GGA-PBEsol run on Al_2/C54-TiSi2(001) (bare), most stable configuration found, no reaction with the surface (remark: the same calculation in r2SCAN+rVV10 missed its lab check; rests on an intact structure that is metastable against reacting with the surface; the thin slab distorts; the surface is metastable, as it has a lower form) finished: Eb/n relative to isolated adatoms (positive = attractive) = 0.34 eV, ΔE for detaching one adatom to infinite separation on the surface = 0.68 eV
r²SCAN+rVV10 run on cluster of 2 bismuth atoms on the tungsten (110) surface with half a monolayer of oxygen ordered (2×1) in threefold hollow sites, most stable configuration found, no reaction with the surface (remark: this method missed its lab check) finished: Eb/n relative to isolated adatoms (positive = attractive) = -0.04 eV, ΔE for detaching one adatom to infinite separation on the surface = -0.07 eV, Eb = (E_slab + n E_atom − E_cluster/slab)/n = 2.97 eV
rev-vdW-DF2 run on a 2-atom W cluster on α-cristobalite SiO2(101) with 2.4 OSiMe3 and 2.4 OH per nm², lowest form found, unreacted with the surface (remark: the same calculation in r2SCAN+rVV10 missed its lab check; may include a change of the surface itself; an atom lies within the surface; rests on an intact structure that is metastable against reacting with the surface) finished: Eb/n relative to isolated adatoms (positive = attractive) = 2.75 eV, ΔE for detaching one adatom to infinite separation on the surface = 5.49 eV, energy per atom relative to the bulk metal = 5.50 eV, Eb = (E_slab + n E_atom − E_cluster/slab)/n = 3.23 eV
GGA-PBEsol run on Zn_3 on graphene, most stable configuration found, no reaction with the surface (remark: the same calculation in r2SCAN+rVV10 missed its lab check) finished: Eb/n relative to isolated adatoms (positive = attractive) = 0.19 eV, ΔE for detaching one adatom to infinite separation on the surface = 0.44 eV, energy per atom relative to the bulk metal = 1.34 eV, Eb = (E_slab + n E_atom − E_cluster/slab)/n = 0.24 eV